A Ga atom (bonded to 4 O; 2.95 Å from the defect) at interstitial H (charge -1; as H on metal; nearest metals Zn at 1.7 Å, In at 2.2 Å, In at 2.2 Å, Ga at 2.9 Å and In at 3.3 Å) in low-density a-InGaZnO4 model with ρ = 4.75 g·cm⁻³ was studied in LAK on r2SCAN geometries (remark: such values missed their lab check; a learned potential made the glass; usually not the lowest form at this charge; includes a lasting rearrangement of the glass), where its ⁷¹Ga C_Q equals 15.9 MHz.
N on Ga's site in wurtzite GaN in P63mc (net spin 1 μB at charge +1 and 0 μB at charge 0) was studied in DD-r2SCAN, where its mass-weighted atomic displacement between the relaxed +1 and 0 charge states equals 2.06 amu^½ Å and its largest atomic displacement between the +1 and 0 charge states equals 0.32 Å.